Calculated properties

[DD-r²SCANH with spin-orbit coupling] AgAuAl2O4 (P-6m2, hexagonal): computed VBM–CBM gap = 1.63 eV
[DFT-r2SCAN] Tm3Au3Sb4 (I-43d) (remark: 4f moments left out): net spin moment = 0.00 μB per atom